trigonal V$_2$Mo$_2$SeTe$_7$ [P3m1, no. 156] (on the lattice of W2Mo2SeTe7) was studied in PBEsol+DMFT, where its theoretical bandgap energy equals 0.00 eV.
monoclinic MnPt$_2$Co$_3$ [C2/m, no. 12] was studied in HISS, where its DOS near E$_F$ (about ±0.2 eV) equals 0.215 states/eV per atom, its spin polarization P close to the Fermi level equals -15.90 % and its largest single-site spin moment (m$_{max}$) equals 4.143 μ_B.
tetragonal CaAg$_2$O$_4$ [I4$_1$/a, no. 88] was studied in optPBE-vdW, where its cell volume per atom equals 13.2 A^3/atom.
Within DFT (LDA), tetragonal InGa$_2$ [I4/mmm, no. 139] (+3% uniaxial strain along [100]) (remark: doubtful: the k-mesh, or the interpolation on it, may be too coarse) is found to have a DOS near E$_F$ (about ±0.2 eV) of 0.396 states/eV per atom and a mean magnitude of the group velocity on the Fermi surface of 11.70 10⁵ m/s.
rhombohedral Co$_2$NiAl$_5$ [R-3m, no. 166] was studied in MACE-MPA-0 (machine-learned potential), where its formation enthalpy equals 0.00 eV/atom.
triclinic C$_{31}$H$_{27}$NO [P1, no. 1] was studied in HSE06+D3(BJ), where its theoretical minimum vertical band gap equals 2.737 eV.
Within DFT-PBEsol, Cu2WO5 [C2/m] is found to have a theoretical bandgap energy of 0.00 eV.
tetragonal La$_2$Ni$_2$SnSiAs$_2$ [P4mm, no. 99] (+0.5% biaxial strain in the (001) plane) was studied in r2SCAN+SOC, where its DOS near E$_F$ (about ±0.2 eV) equals 0.574 states/eV per atom.
hexagonal PtMo$_2$Se$_4$Te$_2$ [P-6m2, no. 187] was studied in r2SCAN+D3(BJ), where its DOS near E$_F$ (about ±0.2 eV) equals 0.240 states/eV per atom.
Within r2SCAN+D3(BJ), tetradymite (Bi$_2$Te$_2$S) [R-3m, no. 166] is found to have a formation enthalpy of -0.36 eV/atom.
Within DFT-PBEsol, trigonal Cd$_4$HgZnTe$_6$ [P3m1, no. 156] (remark: doubtful: the gap is so narrow that the bands may be inverted) is found to have a m$_h$* (harmonic average over directions) of 0.087 m₀.
orthorhombic CrGeO$_3$ [Pmma, no. 51] (spins alternating (100) planes) was studied in MN12-SX, where its theoretical bandgap energy equals 0.84 eV.
Within DFT-HSE06, tetragonal Y$_2$Cu$_2$In [P4/mbm, no. 127] is found to have a DOS near E$_F$ (about ±0.2 eV) of 0.656 states/eV per atom.
Within DFT-HSE06, triclinic MnC₁₈N₅H₁₆O₄ [P-1] (+3% axial strain in the [001] direction) is found to have a net magnetic moment μ of 0.09 μ_B/atom.
tetragonal Ti$_2$MnPd$_2$CoAl$_2$ [P-4m2, no. 115] was studied in DFT (LDA) (remark: doubtful), where its largest single-site spin moment (m$_{max}$) equals 0.000 μ_B.
Within DFT-r2SCAN, tetragonal CsAgBr$_2$Cl [I4/mmm, no. 139] is found to have a theoretical bandgap energy of 0.00 eV.